Simulation summary

With harmonic transition-state theory on rev-vdW-DF2, we obtain for the elementary step CH3CH2I(ad) → C2H5(ad) + I(ad) on acac-modified Rh(111) (ligand density 1.9 nm⁻²) (1.57 nm² cell, acac: acetylacetonate) (remark: this method missed its lab check on clean surfaces' barriers; any barrier to entering the layer is left out) a log10 of the reactive sticking coefficient at 300 °C, neglecting site blocking by the layer of 0.0.
With harmonic transition-state theory on r2SCAN+rVV10//rev-vdW-DF2, we obtain for the reaction CH3OH* → CH3O* + H* on Ru(10-15) precovered with 1.8 PhEt per nm² (1.69 nm² cell, PhEt: ethylbenzene) (remark: the same calculation in rev-vdW-DF2 missed its lab check on clean surfaces' barriers; any barrier to entering the layer is left out) a log10 of the reactive sticking coefficient at 300 °C, neglecting site blocking by the layer of 0.0.
Calculations on the elementary step HCOOH(ad) → COOH(ad) + H(ad) on acac-modified Mo(110) (ligand density 2.3 nm⁻²) (1.75 nm² cell, acac: acetylacetonate) with harmonic transition-state theory on optB88-vdW//rev-vdW-DF2 (remark: the same calculation in rev-vdW-DF2 missed its lab check on clean surfaces' barriers; the layer has a lower arrangement that the search missed; any barrier to entering the layer is left out; the saddle is mainly another motion than the bond's breaking) yield a log10 of the reactive sticking coefficient at 300 °C, neglecting site blocking by the layer of 0.0.
With harmonic transition-state theory on RPBE//rev-vdW-DF2, we obtain for H2O* → OH* + H* on Ir(111) precovered with 1.9 hfac nm⁻² (1.61 nm² cell, hfac: hexafluoroacetylacetonate) (remark: the layer rearranges into a higher form than its reference, and a lower one may exist; any barrier to entering the layer is left out) a log10 of the reactive sticking coefficient at 300 °C, neglecting site blocking by the layer of -12.8.
With harmonic transition-state theory on rev-vdW-DF2, we obtain for the reaction Sc(acac)3* → Sc(acac)2* + acac* on Al/Sc-terminated Al3Sc(111) precovered with 3.4 C2H5 per nm² (2.03 nm² cell, acac: acetylacetonate) (remark: this method missed its lab check on clean surfaces' barriers; DFT didn't follow the whole path; may be too fast, as any rise to the separated fragments isn't counted) a log10 of the reactive sticking coefficient at 300 °C, neglecting site blocking by the layer of -4.7.
With harmonic transition-state theory on RPBE//rev-vdW-DF2, we obtain for the reaction Al(CH3)Cl2* → Al(CH3)Cl* + Cl* on Co(0001) (remark: further bonds break past the saddle) a log₁₀ of the surface reaction probability per collision from the gas phase at 300 °C of -0.7.
Calculations on SiH3CH3* → CH3* + SiH3* on I-precovered, Si-terminated TaSi2(10-12) (6.5 I/nm²) (slab area 1.53 × 10⁻¹⁴ cm² per cell) with harmonic transition-state theory on r2SCAN+rVV10//rev-vdW-DF2 (remark: the same calculation in rev-vdW-DF2 missed its lab check on clean surfaces' barriers; the barrier may be far too high, as the path may not begin at the reactant's lowest pose; the surface itself rearranges; the search may have missed a lower arrangement of the layer; only an estimate, as no saddle converged) yield a log10 of the reactive sticking coefficient at 300 °C, neglecting site blocking by the layer of -19.0.
With harmonic transition-state theory on optB88-vdW//rev-vdW-DF2, we obtain for the reaction Al(C2H5)3* → Al(C2H5)2* + C2H5* on Al/Ni-terminated NiAl(110) precovered with 3.0 (EtCp) per nm² (slab area 1.64 × 10⁻¹⁴ cm² per cell) (remark: the same calculation in rev-vdW-DF2 missed its lab check on clean surfaces' barriers; may be too fast, as any rise to the separated fragments isn't counted) a log10 of the reactive sticking coefficient at 300 °C, neglecting site blocking by the layer of -8.6.